Computed values

We ran r²SCAN on the (10-17) surface of Zr2BN (R-3m) and found that its surface formation energy is 2.18 J/m2.